r2SCAN run on SrBaNBr in #166 finished: minimum optical phonon frequency ω_min at the Γ point (imaginary modes negative) = 36.04 cm-1, average high-frequency dielectric constant = 4.800, n_∞ (orientational average) = 2.191
PBEsol run on ordered In0.2Al0.8As0.4Sb0.6 in #8 finished: formation energy from the elements = -0.20 eV per atom